DFT results

gallium lutetium oxide GaLuO₃ [R3]
functional: PBEsol
mean atomic volume: 11.9 A^3/atom

TiGe₂O₆ [C2]
functional: PBEsol
mean atomic volume: 15.2 A^3/atom